DFT results

| Compound | Case | Functional | Remark | C_Q (e²qQ/h) of ¹⁷O [MHz] |
|---|---|---|---|---|
| amorphous InGaZnO4 | O atom (bonded to 2 In, 1 Ga and 1 Zn; 2.68 Å from the defect) at interstitial H (charge -1; as H on metal; nearest metals Zn at 1.6 Å, Ga at 1.8 Å, Ga at 2.7 Å, In at 3.1 Å and Ga at 3.3 Å) | HSE06 on r²SCAN geometries | such values missed their lab check; a learned potential made the glass; usually not the lowest form at this charge | -3.24 |